First-principles data

| Crystal | Space group | System | Functional | Remark | Result |
|---|---|---|---|---|---|
| clean W(110) surface | - | reaction [CH2O]* + Hf(NEtMe)4 → NEtMe* + [CH2O]Hf(NEtMe)3* (Hf(NEtMe)4 = tetrakis(ethylmethylamido)hafnium) at a full inhibitor layer of trimethoxy(propyl)silane (bound by Si(nPr)(OMe)3 → SiC5H13O2* + CH2O* + ½ H2; 2.0 per nm²), A = 1.48 nm² per cell | r²SCAN+rVV10 | not checked against measurements; other bonds change too | E_TS relative to the separated reactants 1.26 eV; activation barrier from the adsorbed state 2.26 eV; adsorbed-product state energy with respect to the isolated reactants 0.06 eV |
| the reaction CH2CCH2* → CH2CCH* + H* on N-terminated ε-TaN(10-11) | - | - | rev-vdW-DF2 | this method missed its lab check | forward activation barrier from the adsorbed reactant 0.45 eV; transition-state energy relative to the gas-phase reactant -2.99 eV |
| a-InGaZnO₄ (cooling rate 270 K/ps) | - | O atom (bonded to 1 In and 3 Zn; 3.86 Å from the defect) at an O vacancy holding one H (charge +1; as H on metal; the missing O was bonded to 1 In and 3 Zn; nearest metals Zn at 1.9 Å, Zn at 1.9 Å, Zn at 2.3 Å, In at 2.4 Å and Ga at 3.6 Å) | r2SCAN | such values missed their lab check; a learned potential made the glass | oxygen-17 quadrupolar coupling C_Q 2.59 MHz; η_Q 0.13 |
| amorphous SiO₂ dried to 1.4 free OH per nm², with strained Si atoms exposed | - | reaction O-H* + PH3 → O-PH2* + H2, 1.45 nm² surface unit cell, gas-phase pressure of 10 Pa | transition-state theory on r²SCAN+rVV10 | this method missed its lab check on sticking probabilities; one patch of a glass that a learned potential made; other bonds change too; the slab has a lower form; with estimated vibrations | log10 of the net rate per site in s⁻¹ at 150 °C, for this reaction in the absence of competing ones -31.0; log10 of the net rate per site in s⁻¹ at 250 °C, for this reaction in the absence of competing ones -25.1; log10 of the net rate per site in s⁻¹ at 350 °C, for this reaction in the absence of competing ones -21.0; log10 of the net rate per site in s⁻¹ at 450 °C, for this reaction in the absence of competing ones -18.1 |
| AlN(10-10), with one NH2 on each top Al and one H on each top N | - | band of the rock of NH2 bonded to Al (mixed with the wag of NH2 bonded to Al; the higher in wavenumber of 2 such; one mode per cell) at the reacting site after the step N-H* + HfCl4 → N-HfCl3* + HCl, 0.9 nm² cell | r²SCAN+rVV10 | not checked against measurements; noisy force constants; the product may have lower forms | IR intensity per cell from the dynamic dipole normal to the surface 2.8 km/mol |
| hexagonal lead niobium sulfide (PbNbS₂) | P6₃/mmc | after r2SCAN structural relaxation | r²SCAN + SOC | - | Sharvin conductance per unit area through the (0001) plane 0.136 ×10¹⁵ S/m²; Sharvin conductance per unit area through the (101̄0) plane 0.391 ×10¹⁵ S/m²; Sharvin conductance per unit area through the (112̄0) plane 0.374 ×10¹⁵ S/m²; Sharvin conductance per unit area through the (101̄1) plane 0.393 ×10¹⁵ S/m² |
| loss of one O atom from adsorbed HCHO to the Ni/Si-terminated NiSi(111) surface, leaving CH₂* and O* | - | - | optB88-vdW//rev-vdW-DF2 | the same calculation in rev-vdW-DF2 missed its lab check | forward activation barrier from the adsorbed reactant 0.74 eV; transition-state energy relative to the gas-phase reactant -1.52 eV |
| amorphous TiO₂ surface bearing 4.1 OH groups per nm² | - | reaction O-H* + Hf(NMe2)4 → O-Hf(NMe2)3* + HNMe2 (Hf(NMe2)4 = tetrakis(dimethylamido)hafnium) at a full inhibitor layer of acetylacetone (enol) (bound by Hacac + OH* → C5H7O2* + H2O; 2.0 per nm²), less one molecule per cell,, 1.46 nm² surface unit cell, gas-phase pressure of 10 Pa | transition-state theory on HSE06-D3(BJ)//r²SCAN+rVV10 | not checked against measurements; one patch of a glass that a learned potential made; with estimated vibrations | log10 of the net rate per site in s⁻¹ at 150 °C, for this reaction in the absence of competing ones 4.1; log10 of the net rate per site in s⁻¹ at 250 °C, for this reaction in the absence of competing ones 4.0; log10 of the net rate per site in s⁻¹ at 350 °C, for this reaction in the absence of competing ones 3.0 |
| gaseous PCl | - | name: phosphorus monochloride | binary-encounter-Bethe (BEB) theory on Hartree-Fock orbitals with an ωB97M-V threshold | not checked against measurements | electron-impact ionisation rate coefficient for Maxwellian electrons at kT = 2 eV 3e-16 m³/s; electron-impact ionisation rate coefficient for Maxwellian electrons at kT = 3 eV 2.1e-15 m³/s; electron-impact ionisation rate coefficient for Maxwellian electrons at kT = 5 eV 1.2e-14 m³/s; electron-impact ionisation rate coefficient for Maxwellian electrons at kT = 10 eV 5.5e-14 m³/s |
| aqueous [Ir(NH3)6]³⁺ | - | octahedral, singlet | ωB97M-V/SMD//B3LYP-D4 with no outer waters | - | iridium–ammonia Wiberg bond order 0.44 |
| amorphous mixed oxide of indium, gallium and zinc in the atomic proportions 2:2:1 | - | Ga atom (neighbours O at 1.83, 1.85, 1.85 and 1.86 Å; nearest metal In at 3.04 Å), pristine, quenched model 8 | r²SCAN ΔSCF | not checked against measurements; a learned potential made the glass | ΔE_B(Ga 2p) with respect to the pristine-film Ga average 0.05 eV |
| amorphous mixed oxide of indium, gallium and zinc in the atomic proportions 3:1:1 | - | In atom (bonded to 5 O; 3.90 Å from the defect) at an O vacancy holding two H (charge +2; as one H on metal and a hydroxyl; the missing O was bonded to 2 In and 2 Zn; nearest metals In at 2.0 Å, Zn at 2.2 Å, In at 2.4 Å, Zn at 2.7 Å and Zn at 3.1 Å) | r2SCAN | such values missed their lab check, which had only other elements; a learned potential made the glass | ¹¹⁵In NQCC (C_Q) 295 MHz; η_Q 0.53 |
| single gas-phase pair of neutral Mn and Cs atoms | - | lowest-energy state found, with respect to the isolated atoms | scalar-relativistic ωB97M-V | not checked against measurements | energy relative to the separated atoms at R = 2.2 Å 2.545 eV; energy relative to the separated atoms at R = 2.4 Å 1.621 eV; energy relative to the separated atoms at R = 2.6 Å 1.078 eV; energy relative to the separated atoms at R = 2.8 Å 0.746 eV; energy relative to the separated atoms at R = 3 Å 0.556 eV; energy relative to the separated atoms at R = 3.25 Å 0.305 eV |
| HCOOH/Ge(100)-(2×1)-H (one H bonded to each dimer atom) | - | molecular adsorption, coverage 0.78 nm⁻² | r²SCAN+rVV10 | - | sum of the net atomic Bader charges over the adsorbate -0.05 e; change in vacuum level on adsorption -0.17 eV |
| the reaction PH* → H* + P* on Si-terminated CoSi2(111) | - | - | RPBE//rev-vdW-DF2 | - | forward activation barrier from the adsorbed reactant 0.64 eV |
| amorphous InZnO_x (In/Zn = 1/2) | - | Zn atom (bonded to 4 O; 3.91 Å from the defect) at interstitial H (charge -1; as H on metal; nearest metals In at 1.9 Å, In at 1.9 Å, In at 3.1 Å, Zn at 3.1 Å and Zn at 3.2 Å) | HSE06 on r²SCAN geometries | such values missed their lab check; a learned potential made the glass; usually not the lowest form at this charge | ⁶⁷Zn quadrupole coupling C_Q (eQV_zz/h) -17.1 MHz |
| gaseous Ir(dmae)2 | - | name: bis(2-dimethylaminoethoxo)iridium | ωB97M-V//ωB97X-D3(BJ) | spin-contaminated | ΔE for cation relaxation from the neutral equilibrium structure -0.47 eV |
| polar o-HfO₂ with 18.8% of the cations replaced by Sb and 4.69% of the O sites left vacant as compensation | - | fully relaxed Hf₂₆Sb₆O₆₁ supercell, one special quasi-random structure | PBEsol | not checked against measurements | arithmetic mean of the Voigt and Reuss bulk moduli 152 GPa; G_VRH 77 GPa |
| gas-phase dissociation SnMe2Et → SnMe2 + C2H5 | - | - | PBE0-D3(BJ)//ωB97X-D3(BJ) | not checked against measurements | bond dissociation energy (BDE) at 0 K 1.48 eV |
| pristine (0001) facet of α-phase Al₂O₃ | - | surface O atom (bonded to 2 Al, and to Si of the adsorbate; 0.1 Å above the adsorbate-free surface's top heavy atom; one of 3 alike) beside reacted SiBr4 (split into Br3Si (on Al and O) and Br (on Al)), adsorbed at a surface density of 0.73 × 10¹⁴ per cm² | r²SCAN+rVV10 | other products may be lower | length of the shortest oxygen–aluminum bond 1.81 Å; max. O-Al bond distance 1.94 Å; r(O_surf–Si_ads) 1.76 Å |
| an isolated pair of neutral S and Sn atoms | - | lowest electronic state found, relative to the separate atoms | scalar-relativistic ωB97M-V | not checked against measurements | energy relative to the separated atoms at R = 0.6 Å 865.5 eV; energy relative to the separated atoms at R = 0.7 Å 519.9 eV; energy relative to the separated atoms at R = 0.8 Å 312.7 eV; energy relative to the separated atoms at R = 0.9 Å 194.1 eV; energy relative to the separated atoms at R = 1 Å 124.8 eV; energy relative to the separated atoms at R = 1.1 Å 82.11 eV |
| polar o-phase (Pca21) Hf₀.₅Zr₀.₅O₂ (100) film with 8 layers of metal ions and vacuum on both sides | - | P ∥ c, alternating Hf/Zr planes, 2 H₂O(ads)/26 Å² on each face | one-shot HSE06 on r²SCAN+rVV10 orbitals and geometries | this method missed its lab check; sensitive to the arrangement of H; the k-mesh can miss a band edge | ionisation energy from the bulk band edge (polarisation's positive face) 6.78 eV; E_vac − E_VBM(bulk) at the negative polar surface 7.22 eV |
| gas-phase electron-impact dissociative ionization SiFBr₂I + e⁻ → Br⁺ + SiFBrI + 2e⁻ | - | - | CCSD(T)//ωB97X-D3(BJ) | not checked against measurements | E_th (thermochemical, 0 K) 15.52 eV |
| cubic boron nitride | F4̄3m | C–O complex (C_B–O_N), charge 0, atom: O with 3 B at 1.51 Å, part of the defect | PBEsol ΔSCF on r²SCAN geometries | such values missed their lab check | O 1s XPS chemical shift vs. O on the N site (q = +1) -2.10 eV |